reaction Mo(C6H6)2(g) + 6 O2(g) → Mo(s) + C6H6(g) + 6 CO2(g) + 3 H2(g) / rev-vdW-DF2 (remark: this method missed its lab check, putting depositions too far uphill) / electronic energy of reaction -25.06 eV / free energy change of the reaction at 200 °C, 1 bar of each gas -27.14 eV / free energy change of the reaction at 300 °C, 1 bar of each gas -27.50 eV / free energy change of the reaction at 400 °C, 1 bar of each gas -27.87 eV
baddeleyite (ZrO2), Na interstitial migration, path: the lowest for long-range travel within one plane, charge +1 / PBEsol (remark: a rival form or path lies close; not checked against measurements) / migration volume (positive if pressure raises the barrier) 5.5 Å³ / rate of change of the diffusion barrier with equibiaxial tensile strain in the (001) plane -148 meV/% / strain coefficient of the migration energy under uniaxial tension along [100] -24 meV/%